First-principles data

At the PET-MAD-S 1.6 (machine-learned potential) level, SnSi$_{2}$Ge$_{5}$ in P$\bar{4}$2m, tetragonal shows a formation energy referenced to the P$\bar{4}$3m phases of Si$_{3}$Ge$_{5}$ and Sn$_{3}$Ge$_{5}$ of 30.35 meV per atom.